Simulation summary

TASK run on interstitial H near the interface of SiO2 on relaxed Si0.25Ge0.75(001), 0.6 Å inside the Si0.25Ge0.75 from interface no. 2, bonded to 2 Si for the +1 charge state, to 1 Si for the -1 charge state (remark: one site in one model; shallow levels aren't counted; its rebonding leaves an atom further out short of a bond) finished: stable defect charge at EF − EV = 0, with EV that of Si0.25Ge0.75 = 1 e, charge state with the lowest formation energy for EF at the CBM of Si0.25Ge0.75 = -1 e